DFT results

r2SCAN+rVV10 run on Sr4ThO4N (I4/mmm) finished: shear modulus = 66 GPa, Young's modulus = 166 GPa
r²SCAN run on Co2NiTe6 (C2/m, #12) finished: volume = 22 Å³ per atom
r2SCAN+rVV10 run on InSc2Te4Tl (R-3m, #166) finished: net magnetic moment = 0.0 μB per atom
r²SCAN run on MgMnO4 (P-1), (110) surface finished: surface energy = 0.3 J/m²
r²SCAN run on GeHf2Sb (Cmcm, #63) finished: net magnetic moment = 0.0 μB per atom
r²SCAN run on Al6Cu7Rh (R3m, #160) finished: bulk modulus = 150 GPa
vdW-DF-cx run on β-GaS (P63/mmc) finished: net magnetic moment = 0.0 μB per atom
r²SCAN run on AlBr4Cl3FPa (P1, #1) finished: net magnetic moment = 0.0 μB per atom
r²SCAN run on BS3Sc (Pnma, #62) finished: volume = 19 Å³ per atom
r²SCAN run on N4Si2Ta (P-6m2, #187) (remark: the magnetic order is undecided) finished: largest atomic moment = 0.29 μB, magnetisation = 0.12 T, size of the spin polarisation at Fermi level = 75 %, lead of parallel spins over the best other order = 0.0 meV per magnetic atom
a learned potential run on HfO12V4 (P21, #4), pair: Hf V finished: height of the lowest other order in the smallest cells, or in any if it lies clearly below the crystal, by a learned potential, in cells that it relaxed and DFT didn't = 22 meV per atom
r2SCAN+U, at the ground state's structure run on Lu2O7Si2 (P43212, #96) finished: estimated depth of Ce³⁺'s 5d level below the conduction band = 0.81 eV